First-principles data

crystal & symmetry & case & method & result \\
\hline
AuAsS$_{4}$ & C2/c, monoclinic & - & r²SCAN & calculated energy band gap 1.00 eV \\
Li$_{2}$BaSiO$_{4}$ (barium lithium orthosilicate) & I$\bar{4}$2m, tetragonal & (100)-plane biaxial strain: +2% & TASK & calculated direct band gap 7.203 eV \\
ordered Zr$_{0.5}$Ti$_{1.5}$Ge & Fmm2, orthorhombic & uniaxially strained by +2.4% along [100] & r²SCAN & average DOS within approximately ±0.2 eV of the Fermi level 0.577 states/eV per atom; strain energy per atom 6.260 meV/atom; axial stress under uniaxial loading (tensile positive) 4.703 GPa \\
KLaZr$_{2}$O$_{6}$ & P4/mmm, tetragonal & - & PBEsol & V/N 13.9 Å^3/atom \\